VNbO4 (Imm2)
functional: vdW-DF-cx
electronic density of states near the Fermi level (within about 0.4 eV): 0.309 states/eV per atom
spin polarization around the Fermi energy: 65.19 %
largest single-site spin moment (m_max): 1.500 μB

Ni3Si (P4/mmm), under +2% of biaxial strain in the (001) plane
functional: PBEsol
electronic density of states near the Fermi level (within about 0.4 eV): 0.526 states/eV per atom

WTaS4, 2D sheet
functional: PBE
electronic density of states near the Fermi level (within about 0.4 eV): 0.408 states/eV per atom

WHfO4 (P-1)
functional: PBE
electronic density of states near the Fermi level (within about 0.4 eV): 0.473 states/eV per atom
G_VRH: 101.2 GPa
E_Hill: 264.3 GPa
VRH Poisson's ratio: 0.306
longitudinal wave speed cL in a polycrystal: 5.867 km/s
transverse wave speed cT in a polycrystalline solid: 3.100 km/s

WNbS2Te2 (P-6m2), P on the S site (PS), with 12.5% phosphorus
functional: r2SCAN+rVV10
remark: doubtful: the cells may differ in a second way, such as a distortion that only some of them made, so their differences needn't come from the stated change
electronic density of states near the Fermi level (within about 0.4 eV): 0.523 states/eV per atom

YGa3 (P63/mmc)
functional: AM05
electronic density of states near the Fermi level (within about 0.4 eV): 0.273 states/eV per atom

1T-platinum ditelluride, As on the Te site (AsTe), sublattice concentration 1/18
functional: PBE
electronic density of states near the Fermi level (within about 0.4 eV): 0.363 states/eV per atom

CsCl-type AuMg
functional: PBE+D4
electronic density of states near the Fermi level (within about 0.4 eV): 0.270 states/eV per atom

SnAl3Li4Sr4 (P3m1)
functional: LAK
electronic density of states near the Fermi level (within about 0.4 eV): 0.515 states/eV per atom

Hg2Pt (P4/mmm), Ni on the Pt site (NiPt), sublattice concentration 1/8
functional: PBEsol
remark: doubtful
electronic density of states near the Fermi level (within about 0.4 eV): 0.320 states/eV per atom

hcp platinum (P6_3/mmc)
functional: LDA
remark: doubtful
electronic density of states near the Fermi level (within about 0.4 eV): 1.616 states/eV per atom

Co2Fe3Mn3 (P-4m2), Cr on the Mn site (CrMn) (next to 4 Fe and 4 Mn), sublattice concentration 1/12
functional: PBEsol
remark: doubtful
electronic density of states near the Fermi level (within about 0.4 eV): 1.030 states/eV per atom
spin polarization around the Fermi energy: 21.01 %
net magnetic moment of the simulation cell (spin only): 56.62 μB
largest single-site spin moment (m_max): 2.483 μB

Cu5Ag3 (I4/mmm)
functional: PBEsol
electronic density of states near the Fermi level (within about 0.4 eV): 0.308 states/eV per atom
G_VRH: 47.27 GPa
E_Hill: 127.8 GPa
highest Γ-point phonon frequency of the simulation cell: 247.1 cm⁻¹
VRH Poisson's ratio: 0.352
longitudinal wave speed cL in a polycrystal: 4.574 km/s

PtSSe (C2/m), Sb substituting for S, 1 in 12
functional: PBE+D3(BJ)
electronic density of states near the Fermi level (within about 0.4 eV): 0.213 states/eV per atom

CrTiC2 (R-3m), Fe on the Cr site (FeCr), sublattice concentration 1/7
functional: PBEsol
electronic density of states near the Fermi level (within about 0.4 eV): 0.539 states/eV per atom
spin polarization around the Fermi energy: -2.91 %
net magnetic moment of the simulation cell (spin only): 2.745 μB
largest single-site spin moment (m_max): 1.402 μB

CuAl (R-3m)
functional: PBE+D3(BJ)
remark: doubtful: the k-mesh, or the interpolation on it, may be too coarse
electronic density of states near the Fermi level (within about 0.4 eV): 0.317 states/eV per atom